Computed values

Formula, Symmetry, Functional, Remark, Result, measured
chalcopyrite AgGaS2, "I-42d, #122", r2SCANh, -, E_f -0.67 eV per atom, "formation enthalpy = -302.8 kJ/mol (298 K, EMF)"
AgBaMoP3, "Pm, #6", r²SCAN, -, average volume per atom 22.0 Å^3/atom, -
CoPd3, P-6m2, r²SCAN, -, "site magnetic moment (max.) 2.28 μ_B; magnetic polarization J 0.63 T; spin polarization ratio at the Fermi energy (absolute value) 69 %; lowest energy among non-FM spin configurations, referenced to FM 17 meV per magnetic atom", "CoPd3 (phase not stated): ordered moment = 1.92 μB (for Co, neutron diffraction), saturation moment per atom = 0.84 μB"
FeNi2Re, "Pmmm, #47", r²SCAN, -, "site magnetic moment (max.) 3.00 μ_B; magnetic polarization J 0.99 T; spin polarization ratio at the Fermi energy (absolute value) 1 %; lowest energy among non-FM spin configurations, referenced to FM 14 meV per magnetic atom", -
MoRuSi2Sm, "I-4m2, #119", GGA-PBEsol, 4f moments left out, magnetic moment per atom 0.17 μ_B/atom, -
Al2FeTe6Zn, "P1, #1", r2SCAN+rVV10, -, density 5.49 g/cm3; energy relative to competing phases 56 meV/atom; crystal binding energy relative to isolated atoms 3.27 eV per atom; density of states at the Fermi level 0.04 per eV per atom, -
Al3MnNi2, "P-3m1, #164", r²SCAN, -, density 5.55 g/cm3; energy relative to competing phases 59 meV/atom; crystal binding energy relative to isolated atoms 4.38 eV per atom; density of states at the Fermi level 0.35 per eV per atom, -
Ga2O3Sn, "P21/m, #11", r2SCAN+rVV10, -, magnetic moment per atom 0.00 μ_B/atom, -
Fe2GeW4, "I4/mmm, #139", r²SCAN, the magnetic order is undecided, site magnetic moment (max.) 2.84 μ_B; magnetic polarization J 0.61 T; spin polarization ratio at the Fermi energy (absolute value) 17 %, -
B2NiOs4Sc2W, "P4/mbm, #127", GGA-PBEsol, -, bulk modulus K 280 GPa, -
Hf2O5Ti, "P21/c, #14", r2SCAN+U, -, density 9.02 g/cm3; energy relative to competing phases 89 meV/atom, -
As2MgSi, "Pna21, #33", G0W0 from r2SCAN (with r2SCAN's spin-orbit coupling added), -, computed lowest direct energy gap at the G0W0 level including spin–orbit interaction 2.62 eV; smallest vertical gap minus band gap by single-shot GW including spin-orbit effects 0.25 eV, -
CuIn3Si2, "P1, #1", r²SCAN, -, magnetic moment per atom 0.00 μ_B/atom, -
CoHfP, "Pnma, #62", r²SCAN, -, shear modulus G 131 GPa; tensile modulus 329 GPa, -
Al2Fe4O9, "P-3c1, #165", HSE, -, computed E_gap 3.21 eV, -
Ti2N2Se, P63/mmc, r²SCAN, -, bulk modulus K 165 GPa, -